{"formula": "ZrCeSr2N4", "sg": "P2/m, no. 10", "case": "1 + 1 superlattice", "xc": "HSE", "average bond length from Ce to its 6 closest atoms [Å]": 2.381, "average bond length from Zr to its 6 closest atoms [Å]": 2.306}